{"compound": "Cd3BeTe4", "space_group": "P-43m", "method": "DD-r2SCANH with spin-orbit coupling", "calculated VBM–CBM gap [eV]": 2.14}
{"compound": "Ti6ZnSn", "space_group": "Pm-3", "system": "(211) surface", "method": "DFT-r2SCAN", "specific surface energy [J m-2]": 1.76}
{"compound": "Tl2Pt5S6", "space_group": "P21/c", "method": "DFT-r2SCAN", "mean atomic volume [Å3/atom]": 21.0}
{"compound": "ErFe2Co3", "space_group": "P6/mmm", "method": "DFT-r2SCAN", "calculated density [g cm⁻³]": 9.04, "formation energy ΔEcp relative to the most competing phases [meV per atom]": 36, "electronic density of states at the Fermi level N(EF) [per eV per atom]": 0.47}